DFT results

[r2SCAN] ordered MgSn0.5Si0.5P2 (space group I-4): maximum e_33 over all directions = 0.19 C/m², maximum longitudinal piezoelectric strain coefficient = 2.1 pC/N, largest shear piezoelectric strain coefficient = 4.8 pC/N, absolute value of the hydrostatic piezoelectric modulus d_h = 0.0 pC/N, longitudinal g_max = 22.9 mV m/N, square of the maximum thickness-mode electromechanical coupling factor = 0.3 %
[r2SCAN+rVV10 and r2SCAN] HgBeTe2 (space group I-42d): maximum e_33 over all directions = 0.07 C/m², maximum longitudinal piezoelectric strain coefficient = 1.2 pC/N, largest shear piezoelectric strain coefficient = 4.5 pC/N, absolute value of the hydrostatic piezoelectric modulus d_h = 0.0 pC/N, longitudinal g_max = 9.3 mV m/N, square of the maximum thickness-mode electromechanical coupling factor = 0.0 %
[r2SCAN] AgCu2TaS4 (space group P-42m): maximum e_33 over all directions = 0.07 C/m², maximum longitudinal piezoelectric strain coefficient = 2.4 pC/N, largest shear piezoelectric strain coefficient = 4.7 pC/N, absolute value of the hydrostatic piezoelectric modulus d_h = 0.0 pC/N, longitudinal g_max = 46.9 mV m/N, square of the maximum thickness-mode electromechanical coupling factor = 0.2 %
[r2SCAN] AgMgPO4 (space group I-4): maximum e_33 over all directions = 0.24 C/m², maximum longitudinal piezoelectric strain coefficient = 5.9 pC/N, largest shear piezoelectric strain coefficient = 14.4 pC/N, absolute value of the hydrostatic piezoelectric modulus d_h = 0.0 pC/N, longitudinal g_max = 111 mV m/N, square of the maximum thickness-mode electromechanical coupling factor = 1.1 %
[r2SCAN+rVV10 and r2SCAN] In3SeF7 (space group P3m1): maximum e_33 over all directions = 0.19 C/m², absolute value of the hydrostatic piezoelectric modulus d_h = 2.3 pC/N, square of the maximum thickness-mode electromechanical coupling factor = 0.9 %, highest thickness-shear piezoelectric coupling K² = 2.8 %, largest effective transverse piezoelectric coefficient of a clamped film = 0.27 C/m², maximum energy harvesting figure of merit = 1.5 GPa
[r2SCAN] Sr2P6O17 (space group P21): maximum e_33 over all directions = 0.68 C/m², maximum longitudinal piezoelectric strain coefficient = 10.2 pC/N, largest shear piezoelectric strain coefficient = 9.7 pC/N, longitudinal g_max = 145 mV m/N, largest effective transverse piezoelectric coefficient of a clamped film = 0.28 C/m², maximum energy harvesting figure of merit = 1.4 GPa
[r2SCAN+U and HSE06] Ti3V2W(PO4)6 (space group R3): maximum e_33 over all directions = 0.09 C/m², maximum longitudinal piezoelectric strain coefficient = 0.8 pC/N, largest shear piezoelectric strain coefficient = 1.2 pC/N, absolute value of the hydrostatic piezoelectric modulus d_h = 0.4 pC/N, longitudinal g_max = 9.4 mV m/N, square of the maximum thickness-mode electromechanical coupling factor = 0.1 %
[r2SCAN+rVV10 and r2SCAN] CaAg2SnS4 (space group I-42m): maximum e_33 over all directions = 0.45 C/m², maximum longitudinal piezoelectric strain coefficient = 18.9 pC/N, largest shear piezoelectric strain coefficient = 53.1 pC/N, absolute value of the hydrostatic piezoelectric modulus d_h = 0.0 pC/N, longitudinal g_max = 209 mV m/N, square of the maximum thickness-mode electromechanical coupling factor = 3.7 %